SrScIn (P4/nmm), (100) surface, 4.9 Å film / HSE06 / electron affinity: 2.3 eV
tetragonal CsReO4 (I41/amd, No. 141), (001)-oriented surface, 7.3 Å film / TPSS / electron affinity: 2.8 eV